| Compound | Symmetry | Case | Functional | Result | expt. |
|---|---|---|---|---|---|
| MoPt | Pm-3m | - | PBE | density of electronic states g(E) within roughly 0.2 eV on either side of the Fermi level 1.718 states/eV per atom | - |
| Cu₄Zr₃Ge₂ | P6̄2m, #189 | - | PBEsol | density of electronic states g(E) within roughly 0.2 eV on either side of the Fermi level 0.365 states/eV per atom | - |
| Ni₂PdPt₃Co₂ | Pmm2, #25 | -3% isotropic strain within the (100) plane | PBE | density of electronic states g(E) within roughly 0.2 eV on either side of the Fermi level 1.451 states/eV per atom; spin polarization near the Fermi level -66.63 %; largest atomic spin magnetic moment 1.915 μ_B; strain energy per atom 21.48 meV per atom; half-trace of the in-plane stress tensor (compression negative) -9.003 GPa | - |
| MnAs | P63/mmc | - | PBE | density of electronic states g(E) within roughly 0.2 eV on either side of the Fermi level 0.709 states/eV per atom; avg. Fermi velocity vF 3.341 10⁵ m/s; spin polarization near the Fermi level -16.83 %; largest atomic spin magnetic moment 2.572 μ_B | ordered moment = 3.5 μB (NiAs type, powder, for Mn, 130 K, magnetic form factor extrapolated to zero scattering vector, neutron diffraction) |